Computed values

Sn₃HfO₈ (No. 12)
functional: DFT (r2SCAN)
⟨d_NN⟩ (Hf site, 6-fold coordination): 2.084 angstrom

Na₂MgHfTe₄ (No. 10)
functional: DFT (r2SCAN)
⟨d_NN⟩ (Hf site, 6-fold coordination): 2.916 angstrom

HfSSe (C2/m)
functional: r²SCAN+rVV10
⟨d_NN⟩ (Hf site, 6-fold coordination): 2.606 angstrom

HfSn₂Se₆ (No. 12)
functional: r²SCAN+rVV10
⟨d_NN⟩ (Hf site, 6-fold coordination): 2.688 angstrom

HfGe₃O₈ (No. 12)
functional: DFT (r2SCAN)
⟨d_NN⟩ (Hf site, 6-fold coordination): 2.056 angstrom

HfSnS3Se (Pm)
functional: r²SCAN+D3(BJ)
⟨d_NN⟩ (Hf site, 6-fold coordination): 2.580 angstrom

HfGeSi2O8 (Immm)
functional: DFT (r2SCAN)
remark: doubtful: two programs disagree under PBEsol
⟨d_NN⟩ (Hf site, 6-fold coordination): 2.020 angstrom

HfPt₂S₂Se₄ (No. 8)
functional: r²SCAN+D3(BJ)
⟨d_NN⟩ (Hf site, 6-fold coordination): 2.602 angstrom